Simulation summary

| compound | system | method | remark | result |
|---|---|---|---|---|
| gaseous ZnMe(OMe) | name: methoxo(methyl)zinc | binary-encounter-Bethe (BEB) theory on Hartree-Fock orbitals with an ωB97M-V threshold | not checked against measurements | peak total electron-impact ionisation cross-section 10.2 Å²; electron energy at the ionization cross section maximum 84 eV |
| hydrogenated amorphous silicon nitride (SiN:H) with 20% H (modelled as Si44N62H26) | one NH3 molecule | transition-state theory on rev-vdW-DF2 on r²SCAN+rVV10 geometries | not checked against measurements; the glass is a bond-switching model; for the intact gas, which may also react with the glass; uncertain by an order of magnitude or more; a real film may be far more permeable; in some cells a lower path may be missing | log10 P (P in mol m⁻¹ s⁻¹ Pa⁻¹, dilute gas, 200 °C, median of 5 cells) -36.4; log10 P (P in mol m⁻¹ s⁻¹ Pa⁻¹, dilute gas, 400 °C, median of 5 cells) -30.5 |
| bare copper(111) | reaction SiH3(NiPr2) → SiH2(NiPr2)* + H* (SiH3(NiPr2) = (diisopropylamino)silane) at a full inhibitor layer of butanethiol (bound by BuSH → C4H9S* + ½ H2; 6.1 per nm²), less one molecule per cell,, 10 Pa gas pressure, 1.48 nm² cell | transition-state theory on rev-vdW-DF2//r²SCAN+rVV10 | not checked against measurements; with estimated vibrations | activation energy for reaction out of the adsorbed state from the Arrhenius equation at 250 °C 2.24 eV; log k (base 10, k in s⁻¹) for the surface reaction from the adsorbed state at 250 °C -9.2; log10(k_rev/s⁻¹) at 250 °C 8.4; log10 of the reaction probability at 250 °C -23.4 |
| otherwise H-terminated 4H-SiC(000-1) with bilayer steps | reaction GeH4(g) → GeH3* + H* (dissociative adsorption; GeH3 goes to the C atom and H to the Si atom) at an atom of a step's edge and a top atom bonded to it (bare Si and bare C), surface supercell of 2.62 nm² | RPBE//r²SCAN+rVV10 | r2SCAN+rVV10 missed its lab check on barriers | energy barrier measured from the adsorbed state 0.33 eV; energy of the transition state above the separated reactants 0.51 eV; reverse barrier height E_b,rev 2.60 eV; E_a,overall (largest energy increase from any state to a later one) 0.51 eV |